{"compound": "rhombohedral dibismuth tritelluride", "space_group": "R-3m", "system": "Bi-site Ir", "method": "DD-RSH-CAM", "closest iridium–tellurium distance, charge state 0 [Å]": 2.68, "off-center displacement of Ir (charge state 0) [Å]": 0.32}